First-principles data

The reaction Si-O + NH3 → Si-NH2 + H-O of one molecule with one Si-O bond in amorphous Y2Si2O7 (at one 1.65 Å bond picked for a low product, with the attacked Si bonded to 4 O, and the leaving O to 1 Si and 2 Y at angles of 92° and 122° to the bond) was studied in PBE0-D3(BJ) on r²SCAN+rVV10 geometries (remark: not checked against measurements; a learned potential made the glass; other bonds change too; the search is unsure in glasses with a metal), where its energy of the pre-reaction complex relative to the gas-phase molecule and the bare glass equals 0.96 eV.
The reaction Nb-O + CH3OH → Nb-OCH3 + H-O of one molecule with one Nb-O bond in amorphous-phase Nb₂O₅ (at one 1.83 Å bond picked as typical, with the attacked Nb bonded to 5 O, and the leaving O to 2 Nb at an angle of 136° to the bond) was studied in r²SCAN on r²SCAN+rVV10 geometries (remark: not checked against measurements; a learned potential made the glass; other bonds change too; the search is unsure in glasses with a metal; includes a lasting rearrangement of the glass), where its energy of the pre-reaction complex relative to the gas-phase molecule and the bare glass equals 0.10 eV.
Within rev-vdW-DF2 on r²SCAN+rVV10 geometries, the reaction Si-O + H2O → Si-OH + H-O of one molecule with one Si-O bond in amorphous-phase TiSi₂O₆ (at one 1.66 Å bond picked for a low transition state, with the attacked Si bonded to 4 O, and the leaving O to 1 Si and 1 Ti at an angle of 142° to the bond) (remark: not checked against measurements; a learned potential made the glass; other bonds change too; the search is unsure in glasses with a metal; counted from a lower form of the glass) is found to have an energy of the pre-reaction complex relative to the gas-phase molecule and the bare glass of -0.31 eV.
The reaction Mg-O + NH3 → Mg-NH2 + H-O of one molecule with one Mg-O bond in amorphous-phase MgSiO₃ (at one 2.19 Å bond picked as typical, with the attacked Mg bonded to 6 O, and the leaving O to 1 Si and 3 Mg at angles of 90°, 90° and 99° to the bond) was studied in PBE0-D3(BJ) on r²SCAN+rVV10 geometries (remark: not checked against measurements; a learned potential made the glass; other bonds change too; the search is unsure in glasses with a metal), where its energy of the pre-reaction complex relative to the gas-phase molecule and the bare glass equals -1.05 eV.
Within rev-vdW-DF2 on r²SCAN+rVV10 geometries, the reaction B-C + CH3OH → B-OCH3 + H-C of one molecule with one B-C bond in Si₂₈B₂₄N₅₄C₈H₁₀ model of amorphous SiBCN with 8 at.% hydrogen (at one 1.65 Å bond picked for a low transition state, with the attacked B bonded to 2 N and 1 C, and the leaving C to 3 B and 1 Si at angles of 103°, 113° and 117° to the bond) (remark: not checked against measurements; the glass is a bond-switching model; this glass's gap and easiest reactions may be those of defects) is found to have an energy of the pre-reaction complex relative to the gas-phase molecule and the bare glass of -0.72 eV.
Within r²SCAN+rVV10, the reaction Si-O + HCl → Si-Cl + H-O of one molecule with one Si-O bond in a-SiO_x with x = 1.75 (simulation cell: Si₄₀O₇₀) (at one 1.65 Å bond picked for a low transition state, with the attacked Si bonded to 3 O and 1 Si, and the leaving O to 2 Si at an angle of 135° to the bond) (remark: not checked against measurements; the glass is a bond-switching model) is found to have an energy of the pre-reaction complex relative to the gas-phase molecule and the bare glass of -0.33 eV.
The reaction Si-CH3 + HBr → Si-Br + CH4 of one molecule with one Si-CH3 bond in organosilica glass (SiCOH) with Si:CH3 = 3:1 (model composition Si₃₀C₁₀O₅₅H₃₀) (at one 1.84 Å bond picked for a low product, with the attacked Si bonded to 3 O and 1 C, and the leaving C to 3 H and 1 Si at angles of 111°, 111° and 111° to the bond) was studied in PBE0-D3(BJ) on r²SCAN+rVV10 geometries (remark: not checked against measurements; the glass is a bond-switching model), where its energy of the pre-reaction complex relative to the gas-phase molecule and the bare glass equals -0.48 eV.
The reaction W-O + HBr → W-Br + H-O of one molecule with one W-O bond in amorphous-phase WO₃ (at one 1.91 Å bond picked as typical, with the attacked W bonded to 5 O, and the leaving O to 2 W at an angle of 108° to the bond) was studied in rev-vdW-DF2 on r²SCAN+rVV10 geometries (remark: not checked against measurements; a learned potential made the glass; its cells are open ones, with large voids; the search is unsure in glasses with a metal), where its energy of the pre-reaction complex relative to the gas-phase molecule and the bare glass equals -0.55 eV.